r²SCAN run on Ca4PdO6 (space group R-3c) finished: bulk elastic modulus = 120 GPa
r²SCAN+U run on Cu(IO3)2 (space group P21), (10-1) surface finished: valence band maximum below the vacuum level = 7.35 eV
r²SCAN+rVV10 run on Ga4SnSb2Se (space group I-42m) finished: cell volume per atom = 27.5 Å^3/atom
r²SCAN+rVV10 run on Zr3N2 (space group Immm), (010)-oriented surface finished: workfunction = 3.29 eV
r²SCAN run on Be2SnSiP4 (space group I-4) finished: optical dielectric constant calculated with r2SCAN = 9.33
r²SCAN run on ordered Mg0.25Hg0.75S (space group P-43m) finished: cell volume per atom = 25.1 Å^3/atom
HSE run on ZnGaPS (space group Pmm2) finished: calculated lowest direct bandgap = 1.87 eV
r²SCAN+rVV10 run on K3TaTe4 (space group Pnma) finished: cell volume per atom = 38.6 Å^3/atom
r²SCAN run on Au2InAlO4 (space group P-3m1) finished: cell volume per atom = 12.9 Å^3/atom
r²SCAN run on Hf3O (space group R-3c), (11-23) surface finished: surface energy σ = 1.99 J/m^2
HSE run on ZrNF (space group R-3m) finished: calculated band gap = 3.19 eV
r²SCAN run on Ga4C3 (space group R-3m), no spin finished: theoretical density = 6.06 g cm⁻³, cohesive energy of the solid = 4.42 eV/atom
the study of doping limits (r²SCAN, against HSE06's band edges) run on chalcopyrite CdGeP2 (space group I-42d) finished: upper limit of the Fermi level under n-type doping, measured down from the CBM = 0.01 eV, p-type pinning level E_pin − E_VBM = -0.07 eV
r²SCAN+rVV10 run on Ti2NbPd (space group Fm-3m) (remark: the magnetic order is undecided) finished: total magnetic moment per atom = 0.04 μB per atom
r²SCAN+rVV10 run on Ag4HgGe2S7 (space group Cc), (11-1)-oriented surface finished: surface energy σ = 0.41 J/m^2
r²SCAN run on Cs6PdSn2 (space group R-3m) finished: theoretical density = 4.27 g cm⁻³, cohesive energy of the solid = 1.77 eV/atom, electronic DOS g(E_F) = 0.227 per eV per atom
r²SCAN run on Cu2ZnSiO4 (space group Pmn21), spin-unpolarized finished: calculated band gap = 0.70 eV
HSE run on cubic ZrOS finished: calculated band gap = 3.52 eV
r²SCAN run on TlSr2La2Ni2O9 (space group Fmm2) finished: cell volume per atom = 13.5 Å^3/atom
r²SCAN run on BiTa3O9 (space group P21/m), neutral oxygen-site vacancy (V_O), O-rich regime finished: defect formation enthalpy ΔH_f = 4.99 eV
r²SCAN run on CaO2 (space group C2/c), (10-1)-oriented surface finished: valence band maximum below the vacuum level = 5.24 eV
HSE run on wurtzite MgTe (space group P63mc) finished: ΔE_f = -1.04 eV/atom [experimental value: formation enthalpy -209.3 kJ/mol (wurtzite, 298 K)]
HSE06+D3 run on YInS3 (space group P21/m) finished: calculated lowest direct bandgap = 3.04 eV, calculated band gap including spin-orbit coupling = 3.03 eV, theoretical density = 3.80 g cm⁻³, formation energy with respect to competing phases = 121 meV atom⁻¹
r²SCAN run on HfTi3N2 (space group Amm2), interstitial Cl finished: interstitial chlorine binding energy = -1.18 eV, relaxation volume of one Cl interstitial = 11.2 Å³, Cl-induced change in net cell magnetic moment (one atom added) = 0.00 Bohr magnetons
r²SCAN run on Sc11Ga20TcO48 (space group P1) finished: largest atom-resolved magnetic moment = 1.27 Bohr magnetons, magnetisation μ_0M = 0.03 T
r²SCAN run on Ce2Ni3Ga5 (space group Ibam) finished: largest atom-resolved magnetic moment = 0.81 Bohr magnetons, magnetisation μ_0M = 0.00 T, absolute value of the spin polarization at E_F = 0.00 %, energy of the lowest non-ferromagnetic order relative to the ferromagnetic state = -21 meV per magnetic atom
HSE06 with spin-orbit coupling where it matters, over all directions run on BaCaTi2O6 (space group P4/mmm) finished: electron band mass = 0.70 m_e
r²SCAN run on VNi2Pt (space group P4/mmm) (remark: the magnetic order is undecided) finished: total magnetic moment per atom = 0.00 μB per atom
r²SCAN+rVV10 run on Zn2GaO2N (space group Cmc21) finished: theoretical density = 5.86 g cm⁻³, formation energy with respect to competing phases = 19 meV atom⁻¹, cohesive energy of the solid = 4.12 eV/atom
an optimally tuned hybrid with spin-orbit coupling run on ordered inverse spinel MgIn2O4 (space group P4122) finished: calculated band gap = 3.85 eV
r²SCAN+U, scaled to measurement run on garnet-type Ca3Zn3Te2O12 finished: photoluminescence (PL) emission energy of divalent manganese from r2SCAN with a Hubbard U correction = 2.25 eV
r²SCAN+rVV10 run on ordered In0.5Al0.5N (space group Pna21) finished: theoretical density = 5.57 g cm⁻³, formation energy with respect to competing phases = 10 meV atom⁻¹, cohesive energy of the solid = 4.90 eV/atom